Calculated properties

1. Ce-substituted ZrO2 with the tetragonal P42/nmc structure and an Ce cation fraction of 6.25%, clamped to the polar phase's (111) plane at +1% biaxial strain, in its own lowest orientation, one quasi-random Zr30Ce2O64 cell: r2SCAN+rVV10 average Bader charge of Ce 2.42 e, average Bader charge of Zr 2.69 e, average Bader charge of O -1.34 e
2. polar orthorhombic Hf0.5Zr0.5O2 with Ce substituting for 6.25% of the cations, (001) film at +3% biaxial strain, one quasi-random Hf15Zr15Ce2O64 cell: r2SCAN+rVV10 average Bader charge of Ce 2.42 e, average Bader charge of Hf 2.73 e, average Bader charge of Zr 2.69 e, average Bader charge of O -1.35 e
3. Ce-substituted HfO2 (monoclinic, P21/c) with a Ce cation fraction of 12.5%, clamped to the polar phase's (001) plane at 0% biaxial strain, in its own lowest orientation, one quasi-random Hf28Ce4O64 cell: r2SCAN+rVV10 average Bader charge of Ce 2.41 e, average Bader charge of Hf 2.72 e, average Bader charge of O -1.34 e
4. polar orthorhombic (Pca21) HfO2 with Ce on 6.25% of the cation sites, stress-free, one quasi-random Hf30Ce2O64 cell: r2SCAN+rVV10 average Bader charge of Ce 2.41 e, average Bader charge of Hf 2.73 e, average Bader charge of O -1.36 e
5. polar orthorhombic HfO2 with Ce substituting for 6.25% of the cations, (111) film at -3% biaxial strain, one quasi-random Hf30Ce2O64 cell: r2SCAN+rVV10 average Bader charge of Ce 2.41 e, average Bader charge of Hf 2.72 e, average Bader charge of O -1.35 e
6. Ce-substituted HfO2 with the tetragonal P42/nmc structure and an Ce cation fraction of 12.5%, stress-free, one quasi-random Hf28Ce4O64 cell: r2SCAN+rVV10 (remark: the tetragonal cell is distorted, and is tetragonal only on average) average Bader charge of Ce 2.41 e, average Bader charge of Hf 2.73 e, average Bader charge of O -1.35 e
7. polar orthorhombic Hf0.5Zr0.5O2 with Ce substituting for 25% of the cations, stress-free, one quasi-random Hf12Zr12Ce8O64 cell: r2SCAN+rVV10 average Bader charge of Ce 2.41 e, average Bader charge of Hf 2.73 e, average Bader charge of Zr 2.69 e, average Bader charge of O -1.32 e
8. Ce-doped orthorhombic Pbcn HfO2 with 9.38% of cation sites doped, stress-free, one quasi-random Hf29Ce3O64 cell: r2SCAN+rVV10 average Bader charge of Ce 2.44 e, average Bader charge of Hf 2.74 e, average Bader charge of O -1.35 e